DFT results

Formula  Space group  System  Functional  Remark  Result
Ca2BaTe3  #164  -  r²SCAN  -  hole effective mass (harmonic mean over directions) 0.391 mₑ
In3Ga2P2As3  #5  -  r²SCAN  -  hole effective mass (harmonic mean over directions) 0.124 mₑ
Al4ZrSiO10  #38  -  MN15-L  -  hole effective mass (harmonic mean over directions) 1.276 mₑ
Li2BaTe2  #139  -  PBEsol+D3  -  hole effective mass (harmonic mean over directions) 0.427 mₑ
LuNbO4  #50  -  r²SCAN  doubtful  hole effective mass (harmonic mean over directions) 1.906 mₑ
InSbCl6  P312  -  BEEF-vdW  -  hole effective mass (harmonic mean over directions) 3.351 mₑ; GH 4.74 GPa; polycrystalline Young's modulus (Hill) 12.65 GPa; elastic stiffness constant C11 31.16 GPa; elastic stiffness constant C12 14.84 GPa
MgBeZn2S4  #160  -  LDA  -  hole effective mass (harmonic mean over directions) 0.513 mₑ
CdPbSSe  P3m1  -  r2SCAN+rVV10  -  hole effective mass (harmonic mean over directions) 1.017 mₑ
LiZnAs  #186  -  PBEsol  -  hole effective mass (harmonic mean over directions) 0.149 mₑ; GH 37.49 GPa; polycrystalline Young's modulus (Hill) 93.78 GPa; elastic stiffness constant C11 120.5 GPa; elastic stiffness constant C12 57.32 GPa
Ba2ScBiO6  R-3  -  mBEEF  doubtful  hole effective mass (harmonic mean over directions) 1.424 mₑ
Ga4P2AsSb  #25  fixed Al4P2AsSb cell  r²SCAN  -  hole effective mass (harmonic mean over directions) 0.160 mₑ
Zn2In3AlO8  #166  -  r²SCAN  doubtful  hole effective mass (harmonic mean over directions) 1.447 mₑ
CaFe2S4  #87  -  MS-PBEl  -  hole effective mass (harmonic mean over directions) 1.269 mₑ; largest atomic spin magnetic moment 3.425 Bohr magnetons
Cs2TeBr4I2  #12  -  LDA  doubtful  hole effective mass (harmonic mean over directions) 1.500 mₑ
Al2AsPSe8  #5  -  r2SCAN+D3(BJ)  doubtful: it relaxed to a cell whose proportions differ from the given one's by over 8%  hole effective mass (harmonic mean over directions) 0.826 mₑ; GH 8.98 GPa; polycrystalline Young's modulus (Hill) 22.99 GPa; isotropic Poisson ratio (VRH) 0.280; polycrystalline longitudinal elastic wave velocity vl 2.689 km/s
HRhS2  Pmn21  -  vdW-DF-cx  -  hole effective mass (harmonic mean over directions) 0.863 mₑ; GH 28.72 GPa; polycrystalline Young's modulus (Hill) 69.61 GPa; isotropic Poisson ratio (VRH) 0.212
NaCd2GaSe2S2  #42  -  N12  -  hole effective mass (harmonic mean over directions) 0.432 mₑ
Mg2ZnCdSe4  #82  -  PBEsol  -  hole effective mass (harmonic mean over directions) 0.351 mₑ; GH 17.42 GPa; polycrystalline Young's modulus (Hill) 47.05 GPa; elastic stiffness constant C11 65.88 GPa; elastic stiffness constant C12 45.12 GPa
Cs2TiSe3  #63  -  r²SCAN  doubtful  hole effective mass (harmonic mean over directions) 0.557 mₑ
Pb7S2Se2Te3  #166  -  PBEsol  -  hole effective mass (harmonic mean over directions) 0.113 mₑ; GH 29.04 GPa; polycrystalline Young's modulus (Hill) 73.25 GPa; elastic stiffness constant C11 88.41 GPa; elastic stiffness constant C12 26.25 GPa
ScTaO4  C2/m  -  MVS  doubtful  hole effective mass (harmonic mean over directions) 6.520 mₑ
SrMgO2  #152  -  r²SCAN  -  hole effective mass (harmonic mean over directions) 3.309 mₑ
ScGa2AlN4  #25  -  PBEsol  -  hole effective mass (harmonic mean over directions) 1.411 mₑ; GH 74.64 GPa; polycrystalline Young's modulus (Hill) 196.2 GPa; isotropic Poisson ratio (VRH) 0.314; polycrystalline longitudinal elastic wave velocity vl 7.653 km/s
Ba4ZnCdAs4  #8  -  rev-vdW-DF2  -  hole effective mass (harmonic mean over directions) 0.212 mₑ